Simulation summary

## PtSn2Ta2S10 in P-3m1
r2SCAN+D3(BJ) results
formation energy from the elements: -0.8 eV atom⁻¹

## Bi2UO6 in No. 164, +1.5% biaxial strain parallel to (0001)
DFT-r2SCAN results
total (electronic + ionic) dielectric constant: 48

## BiZnEu in No. 194
DFT-PBEsol results
net magnetic moment μ: 2.4 μB/atom

## C6H8N2O2 in No. 14, -2% biaxial strain parallel to (010)
HSE06+D3 results
longest O bond length in the first coordination shell: 1.286 Å
out-of-plane strain normal to (010): 0.897 %

## Pb2W2S5Se3 in No. 156
r2SCAN+rVV10 results
ρ: 7.305 g/cc
average nearest-neighbor distance ⟨d_NN⟩: 2.588 Å
length of lattice vector a: 3.570 Å
lattice parameter c: 24.29 Å
average Pb-site bond length (6 nearest neighbors): 2.659 Å

## AlCo3U2 in No. 194
DFT-PBEsol results
frequency of the lowest Γ-point optical mode (negative values denote imaginary frequencies): 19.11 cm⁻¹

## RhSr3C3P2N in No. 6
DFT-PBEsol results
frequency of the lowest Γ-point optical mode (negative values denote imaginary frequencies): 49.82 cm⁻¹

## Al8Ru2Ni3Rh3 in No. 123, ordered, space group P4/mmm, 67% unlike pairs
MN15-L results
D(E) averaged from about 0.4 eV below to about 0.4 eV above E_F: 0.353 states/eV per atom